## Nb2Co7, (001) film, about 12 Å thick
PBEsol results
mean density of states in a window of roughly ±0.2 eV centred on EF: 1.354 states/eV per atom
spin polarisation in the vicinity of the Fermi level: -45.67 %
maximum spin magnetic moment on a single atom: 1.486 Bohr magnetons

## Hf5Sb4 [I4/m]
HSE06 results
computed E_gap: 0.00 eV

## CaScZnGa [No. 216], (110) surface, d_slab = 12.2 Å
v2-sregTM results
mean density of states in a window of roughly ±0.2 eV centred on EF: 0.526 states/eV per atom

## CsTlCdTiO4 [No. 82]
HSE06 results
volume per atom: 19.4 Å3/atom

## Ta6Nb2CN3 [P2/m], neutral N vacancy (site 1 of 3), 24-atom cell
HSE06 results
mean density of states in a window of roughly ±0.4 eV centred on EF: 0.403 states/eV per atom

## Ba4AgIn [No. 123], lead substituting for silver, substituted fraction x = 1/4
PBEsol results
substitution energy E_sub: -1.20 eV

## RuCo2Ni2RhAl6 [Pmm2]
PBEsol+SOC results
net magnetic moment μ: 0.06 μB/atom

## Nb3AsP2 [No. 43]
r²SCAN results
remark: doubtful: it includes the strain energy of another functional's geometry
ΔHf: -0.98 eV/atom

## Cu3In [No. 139], (100) surface, d_slab = 5.7 Å
PBEsol results
workfunction: 4.40 eV

## Sr2Ag, film, in (101) orientation,, t ≈ 10 Å, outermost Sr atoms replaced with In
PBEsol results
average nearest-neighbour interatomic distance: 3.038 Å
out-of-plane distance between the outermost atoms: 7.136 Å
first-neighbor distance from a substitutional site to the film's host atoms: 2.797 Å

## potassium hexafluoroplatinate(V) (KPtF6) [No. 166], (11-20) surface, d_slab = 7.6 Å
SOGGA results
mean density of states in a window of roughly ±0.2 eV centred on EF: 1.576 states/eV per atom

## V2Sn2S3Se5 [Cm], sheet, 2 layers
HSE12s results
computed E_gap: 0.00 eV